Calculated properties

Fe3Si in P63/mmc, (0001) surface, 4.1 Å film by v2-sregTM -> average DOS within approximately ±0.2 eV of the Fermi level 0.850 states/eV per atom, spin polarization P close to the Fermi level -20.19 %, largest single-site spin moment (m_max) 2.190 μ_B
MgLa2Y in C2/m, neutral Mg-on-Y antisite, 32-atom cell by DFT-r2SCAN -> average outward movement of the atoms coordinating the defect site -0.025 Å, largest displacement of a host atom 0.162 Å
aluminium chloride, nanosheet by DFT-r2SCAN -> E_vac − E_VBM 8.31 eV
trigonal YbPdTl in #157, point defect Hf_Yb, 1 out of 9 by DFT-PBEsol (remark: doubtful: the average over energy may be far from the value at the Fermi level itself, and can even change the other way) -> average DOS within approximately ±0.4 eV of the Fermi level 3.591 states/eV per atom
cubic PuPt5 in #216, point defect Au_Pt (6-fold site), 1 out of 20 by DFT (LDA) (remark: not the ground state; doubtful) -> net μ_spin per cell 15.73 μ_B
triclinic In2Al4AsSb5 in #1, neutral point defect V_Al (site 4 of 4), 24-atom host supercell by EV93 -> calculated largest spacing between adjacent energy levels near the Fermi level 0.370 eV, calculated gap between the highest occupied and lowest unoccupied levels 0.000 eV
orthorhombic HfCrP in #62, (0 0 1) facet, 11.2 Å thick layer by PBEsol+SOC -> average DOS within approximately ±0.2 eV of the Fermi level 0.761 states/eV per atom, largest single-site spin moment (m_max) 0.686 μ_B, largest magnitude of the atomic orbital moment μ_L 0.002 μ_B
Ga3BN2P2 in P3m1, (11-20) surface, 5.0 Å film by PET-OMat-S (machine-learned potential) -> γ_surf 0.62 J/m²
monoclinic AgBi2S3Cl in #11, (0 1 0) facet, 6.0 Å thick layer by DFT (LDA) -> calculated direct band gap 0.979 eV
orthorhombic W3MoRu12 in #25, neutral point defect V_Ru (site 5 of 8), supercell size: 32 atoms, reference: pure elements by r²SCAN+SOC (remark: doubtful: it includes the strain energy of another functional's geometry) -> E_form 2.73 eV
monoclinic Sc2Zn2Sn in #12 by DFT-PBEsol -> reflectance R at λ = 589 nm 50.71 %, index of refraction at 589 nm 3.066, Im(ñ) at 589 nm 2.889, index of refraction at 193 nm 0.926, Im(ñ) at 193 nm 2.352
Al6P2As3Sb in P3m1, Te substituting for As (site 3 of 3), 1 in 12 by SCAN+rVV10 (remark: doubtful: it includes the strain energy of another functional's geometry) -> ΔE_sub 1.50 eV
Sc3Ru2Ir, (10-10) surface slab, film thickness ~8 Å, {211}-oriented with respect to the parent cubic axes, Co in place of the outermost Ir by DFT-HSE06 -> average DOS within approximately ±0.2 eV of the Fermi level 0.353 states/eV per atom, spin polarization P close to the Fermi level -2.27 %, largest single-site spin moment (m_max) 1.734 μ_B
orthorhombic La2OSe2 in #36, (1 0 0) facet, 6.2 Å thick layer by HISS+SOC (remark: doubtful: it includes the strain energy of another functional's geometry) -> γ_surf 0.86 J/m²
rhombohedral HgGe2S2 in #166, (11-20) facet, 5.4 Å thick layer by optB88-vdW -> electron affinity (EA) 4.08 eV
tetragonal Co2NiCuAl4 in #123, neutral point defect H_i, supercell size: 32 atoms, reference: pure elements by SevenNet-l3i5 (machine-learned potential) -> E_form 0.22 eV
orthorhombic Nb4Mo3Rh in #47, point defect Hf_Nb (next to 4 Mo and 4 Rh), 1 out of 16 by r²SCAN+SOC -> average DOS within approximately ±0.4 eV of the Fermi level 0.619 states/eV per atom
cubic Ba2AlSbO6 in #225, point defect Cd_Al, 1 out of 4 by DFT (LDA) (remark: doubtful: it includes the strain energy of another functional's geometry) -> ΔE_sub 6.84 eV
tetragonal WCoNi2 in #139, (1 0 0) facet, 7.0 Å thick layer by DFT-HSE06 (remark: doubtful: the cells may be in different spin or electronic states, so their differences needn't come from the stated change) -> average DOS within approximately ±0.2 eV of the Fermi level 0.428 states/eV per atom
ScHfAg in Pnma, (001) surface, 6.0 Å film by DFT-PBEsol -> γ_surf 2.19 J/m²
hexagonal hafnium mononitride in #194, (10-10) facet, 10.8 Å thick layer by DFT-r2SCAN -> average DOS within approximately ±0.2 eV of the Fermi level 0.358 states/eV per atom
ZnP2O4H4 in Pmma, neutral Zn vacancy, 44-atom cell by r²SCAN+D3(BJ) -> average outward movement of the atoms coordinating the defect site 0.290 Å, largest displacement of a host atom 0.551 Å
half-Heusler TiPtGe in F-43m, Na substituting for Ti, 1 in 8 by DFT-HSE06 -> calculated largest spacing between adjacent energy levels near the Fermi level 1.141 eV, calculated gap between the highest occupied and lowest unoccupied levels 0.000 eV
MgMnBi2S4Br2 in C2/m, (110) surface, 11.1 Å film by PBEsol+U (remark: not the ground state) -> magnetization M 0.50 μB/atom